First-principles data

According to PBEsol0, ordered Ga0.75Al0.25N [P3m1] has a calculated maximum gap around the Fermi energy of 4.272 eV and a calculated energy gap between occupied and unoccupied states of 4.272 eV. In experiments on Ga0.75Al0.25N (alloy), the optical gap is 4.2 eV (film, nanostructure, 10 K, approximate absorption edge, waveguide layer in GaN quantum dot heterostructure, photoluminescence excitation).
According to r2SCAN+rVV10, a V_Pd× center (6-fold site) in AgPdO2 [P2/m] (24-atom cell) has a calculated maximum gap around the Fermi energy of 0.473 eV and a calculated energy gap between occupied and unoccupied states of 0.000 eV.
According to HSEsol, Zn3Mg3S4Te2 [P3m1] has a calculated maximum gap around the Fermi energy of 0.989 eV and a calculated energy gap between occupied and unoccupied states of 0.989 eV.
At the HSE06 level, SnHfPb2O6 [R3] shows a calculated maximum gap around the Fermi energy of 4.082 eV and a calculated energy gap between occupied and unoccupied states of 4.082 eV.